Computed values

When a Zn atom (bonded to 4 O; 3.76 Å from the defect) at an O vacancy holding one H (charge +1; as H on metal; the missing O was bonded to 3 In and 1 Ga; nearest metals In at 2.2 Å, Ga at 2.3 Å, In at 2.3 Å, In at 2.7 Å and Ga at 3.6 Å) in amorphous form of InGaZnO$_{4}$ is calculated with HSE06 on r2SCAN geometries (remark: such values missed their lab check; a learned potential made the glass; the sign means little, as η is near 1), the ⁶⁷Zn quadrupolar coupling constant C_Q is 24.0 MHz.